First-principles data

When an As vacancy near where Al₂O₃ meets the cation-terminated (001) face of In₀.₅Ga₀.₅As (7.9 Å into the In0.5Ga0.5As from interface 1, the upper cation-terminated (001) face of In0.5Ga0.5As against Al2O3, at a site bonded to 2 Ga + 2 In) is calculated with TASK (remark: one site in one model; shallow levels aren't counted), the stable charge state at the VBM of In₀.₅Ga₀.₅As is 1 e and the stable charge q at the In₀.₅Ga₀.₅As conduction-band edge Fermi level position is -1 e.